At the r²SCAN level, MgGaF5 (space group C2/c) shows a mean distance between the gallium site and the 7 closest atoms of 2.053 Å.